Simulation summary

According to r2SCAN ΔSCF on r2SCAN+rVV10 geometries, a surface Ta atom (bonded to 5 N, and to N of the adsorbate; 0.5 Å below the adsorbate-free surface's top heavy atom; one of 2 alike) beside intact adsorbed NH2 on structurally distorted (100)-oriented cubic TaN with a bare surface (adsorption density 0.65 nm⁻²) (remark: its lab check passed, but had no case like this; the thin slab distorts; the surface is metastable, as it has a lower form; the slab is probably too thin, so it may be 0.4 eV off; its calibration, in a metal, may not carry over) has a binding energy of the Ta 4f7/2 photoemission line (zero at the Fermi level, calibrated using one measured line) of 23.78 eV.